DFT results

According to RPBE, InB3N4 in P3m1, No. 156 has a calculated energy gap of 0.00 eV.
According to r²SCAN+D3(BJ), GeO2 in Fm-3m, No. 225 (remark: doubtful: it includes the strain energy of another functional's geometry) has a relative total energy (Fd-3m phase taken as zero) of 454.6 meV atom⁻¹.